First-principles data

Task: estimate the r2SCAN ΔSCF result for a defect pair of a nitrogen-on-boron antisite and a carbon-on-boron substitution in h-boron nitride (P63/mmc) (at the measured lattice, charge -1, atom: N with 2 N at 1.45 to 1.46 Å, part of the defect) (remark: such values missed their lab check).
Answer: change in nitrogen 1s binding energy from its perfect-crystal value -2.04 eV, initial-state component of the nitrogen 1s XPS chemical shift, referenced to the defect-free host -1.21 eV and final-state relaxation contribution to the N 1s BE shift from the perfect-lattice value -0.83 eV

Task: estimate the r2SCAN+rVV10//rev-vdW-DF2 result for the surface reaction Si3H8(a) → SiH3SiHSiH3(a) + H(a) on the Si termination of HfSi(210) (unit cell axes b < c < a) (remark: not checked against measurements; an adsorbate has partly split).
Answer: energy of reaction with all species adsorbed separately -0.09 eV

Q: What does ωB97X-D3(BJ) give for the reactant complex of the gas-phase oxidative addition Ru(C2H5)Cp(CO) + PH3 → RuH(C2H5)(PH2)Cp(CO) (singlet state)?
A: The entropy minus the summed entropies of the isolated reactants, all at 1 bar and 298 K is -147.0 J/(mol K) and the net charge of the first reactant fragment from Hirshfeld population analysis is -0.14 e.

Task: estimate the DFT-HSE06 result for a defect pair of an yttrium-on-aluminum substitution and a silicon-on-aluminum substitution in corundum (aluminum oxide) (charge 0, spin 1/2, about C3 symmetry, nucleus: Al with 6 O at 1.83 to 2.01 Å, 3.39 Å from the atom with the most spin, mean of 3 alike) (remark: this charge is never the stable one; the isotropic part lacks core polarization).
Answer: a_iso(²⁷Al) 6.59 MHz and b(²⁷Al) = (A∥ − A_iso)/2 0.61 MHz